DFT results

mono-Br-terminated Si(100)-(2×1) (one Br bonded to each dimer atom), etch step (*Si)SiBr3 → *SiBr + SiBr2(g) (SiBr2 leaving; once the site has reacted with 2 HBr), surface unit cell of 1.18 nm² / HSE06-D3(BJ)//r2SCAN+rVV10 with a ωB97M-V cluster correction (remark: r2SCAN+rVV10 missed its lab check on barriers; includes the strain of a crowded layer) / energy barrier: 1.37 eV / reverse activation energy from the adsorbed products: 1.34 eV
α-cristobalite SiO2(101) surface with 4.9 single silanols/nm², etch step (*O)SiF3 + HCl(g) → *OH + SiClF3(g) (HCl breaking the last Si-O back bond), 1.63 nm² supercell / HSE06-D3(BJ)//r2SCAN+rVV10 with a CCSD(T) cluster correction (remark: r2SCAN+rVV10 missed its lab check on barriers) / reaction barrier measured from the adsorbed initial state: 1.42 eV / ΔE‡ measured from the separated reactants: 1.02 eV / reverse activation energy relative to the adsorbed products: 0.71 eV